Within DFT-HSE06, K$_{5}$Li$_{3}$O$_{4}$ [P$\bar{4}$3m] (remark: doubtful: the cell and its end members may not have kept one structure) is found to have an energy of mixing from Li2O and K2O in the Fm-3m structure of 346.8 meV/atom.